Computed values

gas-phase reaction GaF2(OH) → GaF(OH) + F; ωB97M(2)//PBE0-D3(BJ) (remark: not checked against measurements); DH_298 (bond dissociation enthalpy): 508.3 kJ mol⁻¹
the reaction 3 IrF6(g) + 35/4 SiH4(g) → Ir3Si5(s) + 15/4 SiF4(g) + 16 H2(g) + 3 HF(g); ωB97M(2) with measured sublimation enthalpies and rev-vdW-DF2's formation energy of the solid (remark: the same calculation in ωB97M-V missed its lab check); change in enthalpy on reaction, ΔH, at 298 K: -46.91 eV
otherwise clean Si(001)-2×1, with one Ge atom in the nearest like top site that isn't bonded to the site, reaction SiH2Cl* → SiHCl* + H* (decomposition of an adsorbed fragment; the group's H moves to a surface Si atom that is three or more bonds from its site, and its Si atom bonds to a surface Ge atom that is two bonds from its site) at the two atoms of one dimer (Si-SiH2Cl and Si-Cl), 2.36 nm² cell; HSE06-D3(BJ)//r2SCAN+rVV10 (remark: not checked against measurements; a bare dimer is flat rather than buckled in some state); ΔE_rxn: -0.39 eV; reaction energy for forming the product at the most favourable site found: -0.90 eV
unsupported ultrathin film of rutile-phase TiO2 (P42/mnm) consisting of 4 cation planes parallel to (110), 2×1 cell, with 2 × (O replaced by 2 F) on each face per 38 Å² cell; PBEsol on r2SCAN+rVV10 geometries (remark: not checked against measurements); surface energy per unit area (mean of both faces, relative to the crystal and free HF and H2O at 0 K): -0.5 J m⁻²; surface reaction energy for HF on the bare film, per O swapped for 2 F with H2O eliminated (negative if downhill): -1.175 eV; size of the vacuum-level shift from one face to the other: 0.00 eV